First-principles data

[HSE06] anatase titanium(IV) oxide in I4_1/amd, As incorporated on the O sublattice (remark: this charge state isn't settled): minimum As–O interatomic distance in charge state +7 = 1.72 angstrom, displacement of As from the lattice site in charge state +7 = 1.88 angstrom, minimum As–O interatomic distance in charge state +5 = 1.78 angstrom, displacement of As from the lattice site in charge state +5 = 2.14 angstrom, minimum As–Ti interatomic distance in charge state -1 = 2.33 angstrom, displacement of As from the lattice site in charge state -1 = 0.84 angstrom